{"formula": "Cs2PbGeI4Br2", "sg": "No. 139", "xc": "PET-OMat-S (machine-learned potential)", "remark": "doubtful: the cell and its end members may not have kept one structure", "energy of mixing from Cs2PbGeI6 and Cs2PbGeBr6 in the Fm-3m structure [meV/atom]": 3.832}